DFT results

ZrSiO4 (I41/amd), vacancy of O, charge +1, spin 1/2, about Cs symmetry, nucleus: Zr with 7 O at 2.08 to 2.23 Å, 3.13 Å from the atom with the most spin by r²SCAN on HSE06 geometries (remark: this charge is never the stable one; the isotropic part lacks core polarization; in a test radical the isotropic part was over 25% off the all-electron value) → axial ⁹¹Zr hyperfine coupling b (A∥ = a + 2b) -2.52 MHz